Calculated properties

When CdHg3Zn3Te7 (space group R3m) (+2.4% biaxial strain parallel to (0001), zero out-of-plane strain) is calculated with Stillinger-Weber (force field), the energy relative to the unstrained structure is 12.61 meV/atom and the avg. in-plane stress (+ = tension) is 2.570 GPa.
When Ga5AsSb4 (space group I-4) (-0.75% biaxial strain in the (110) plane) is calculated with PBEsol, the energy relative to the unstrained structure is 1.132 meV/atom and the avg. in-plane stress (+ = tension) is -0.807 GPa.
When Ba2HfGeO6 (space group P4/mmm) (-1% uniaxial strain along [100]) is calculated with PET-OMat-S (machine-learned potential), the energy relative to the unstrained structure is 1.048 meV/atom and the uniaxial stress (+ tensile, − compressive) is -2.468 GPa.
When ZrCu3S4 (space group P-43m) (under biaxial strain of -1% in the (001) plane) is calculated with PET-MAD-S 1.6 (machine-learned potential), the energy relative to the unstrained structure is 1.179 meV/atom and the avg. in-plane stress (+ = tension) is -0.903 GPa.
When Li2MgSiS4 (space group I-4) (under biaxial strain of -2% in the (001) plane) is calculated with PBEsol, the energy relative to the unstrained structure is 2.039 meV/atom and the avg. in-plane stress (+ = tension) is -0.801 GPa.
When Hg3ZnS2Se2 (space group P3m1) (uniaxially strained by -0.5% along [1-100]) is calculated with Stillinger-Weber (force field), the energy relative to the unstrained structure is 0.133 meV/atom and the uniaxial stress (+ tensile, − compressive) is -0.331 GPa.
When RuO4 (space group C2/c) (+2% biaxial strain parallel to (001), zero out-of-plane strain) is calculated with r²SCAN+D3(BJ), the energy relative to the unstrained structure is 0.657 meV/atom and the avg. in-plane stress (+ = tension) is 0.684 GPa.
We ran PET-OMat-S (machine-learned potential) on NiIrGe2 (space group P21/c) (under biaxial strain of -0.75% in the (001) plane) and found that its energy relative to the unstrained structure is 1.113 meV/atom and its avg. in-plane stress (+ = tension) is -1.650 GPa.
We ran SevenNet-l3i5 (machine-learned potential) on C3Si (space group Pmma) (+4.5% biaxial strain in the (001) plane) (remark: doubtful: it relaxed to a cell whose proportions differ from the given one's by over 8%) and found that its energy relative to the unstrained structure is 25.45 meV/atom and its avg. in-plane stress (+ = tension) is 11.31 GPa.
We ran r²SCAN on HgZnSeTe (space group Pmn21) (uniaxially strained by +0.5% along [100]) and found that its energy relative to the unstrained structure is 0.093 meV/atom and its uniaxial stress (+ tensile, − compressive) is 0.233 GPa.
We ran PET-OMat-S (machine-learned potential) on Ga2AlN3 (space group P3m1) (under biaxial strain of -1% in the (0001) plane) and found that its energy relative to the unstrained structure is 3.032 meV/atom and its avg. in-plane stress (+ = tension) is -4.360 GPa.
When a 2D sheet of GaB3N2P2 (uniaxial strain of -2% in the sheet plane, transverse to the shortest primitive vector) is calculated with r²SCAN, the energy relative to the unstrained structure is 5.495 meV/atom and the uniaxial stress (tension positive) is -4.236 N/m.
When Sb4TeSe3Cl4 (space group P3m1) (-2.4% biaxial strain parallel to (0001), zero out-of-plane strain) is calculated with MACE-MPA-0+D3(BJ) (machine-learned potential), the energy relative to the unstrained structure is 7.440 meV/atom and the avg. in-plane stress (+ = tension) is -1.696 GPa.
When Sr6AgIn (space group I4/mmm) (uniaxially strained by +1.5% along [110]) is calculated with MACE-MPA-0 (machine-learned potential), the energy relative to the unstrained structure is 0.776 meV/atom and the uniaxial stress (+ tensile, − compressive) is 0.373 GPa.
We ran r²SCAN+D3(BJ) on SnSSe (space group P63mc) (+3% biaxial strain in the (0001) plane, other dimensions held) and found that its energy relative to the unstrained structure is 19.48 meV/atom and its avg. in-plane stress (+ = tension) is 4.002 GPa.
We ran HSE06 on FeSeO (space group P21/c) (under biaxial strain of +1.2% in the (100) plane) and found that its energy relative to the unstrained structure is 3.472 meV/atom and its avg. in-plane stress (+ = tension) is 3.853 GPa.
We ran EAM (force field) on TiTaCo (space group Fmmm) (under biaxial strain of +1.5% in the (010) plane) and found that its energy relative to the unstrained structure is 4.465 meV/atom and its avg. in-plane stress (+ = tension) is 2.994 GPa.
We ran EAM (force field) on Fe5Co2Ni (space group Cmm2) (uniaxially strained by -1% along [100]) and found that its energy relative to the unstrained structure is 0.268 meV/atom and its uniaxial stress (+ tensile, − compressive) is -0.737 GPa.
We ran PBEsol on Pb4Sn3S7 (space group Imm2) (-4.5% [100] uniaxial strain, lateral dimensions fixed) and found that its energy relative to the unstrained structure is 17.31 meV/atom and its uniaxial stress (+ tensile, − compressive) is -5.154 GPa.
When HfSi5N8 (space group I-4) (under biaxial strain of +1% in the (001) plane) is calculated with SCAN+rVV10, the energy relative to the unstrained structure is 1.899 meV/atom and the avg. in-plane stress (+ = tension) is 3.104 GPa.
We ran EAM (force field) on Ta3Ni4 (space group I4/mmm) (under biaxial strain of -1.6% in the (110) plane) (remark: doubtful: it relaxed to a cell whose proportions differ from the given one's by over 8%) and found that its energy relative to the unstrained structure is 6.432 meV/atom and its avg. in-plane stress (+ = tension) is -4.929 GPa.
We ran PET-MAD-S 1.6+D3(BJ) (machine-learned potential) on BiSb3S2Se2Te2 (space group Pm) (uniaxially strained by -3.6% along [100]) and found that its energy relative to the unstrained structure is 5.857 meV/atom and its uniaxial stress (+ tensile, − compressive) is -1.767 GPa.
We ran r²SCAN+D3(BJ) on ZrS2I2 (space group P-1) (under biaxial strain of +1.5% in the (001) plane) and found that its energy relative to the unstrained structure is 2.617 meV/atom and its avg. in-plane stress (+ = tension) is 0.934 GPa.
When Y3PdIn5 (space group P-62m) (uniaxially strained by -0.75% along [1-100]) is calculated with PET-MAD-S 1.6 (machine-learned potential), the energy relative to the unstrained structure is 0.424 meV/atom and the uniaxial stress (+ tensile, − compressive) is -0.725 GPa.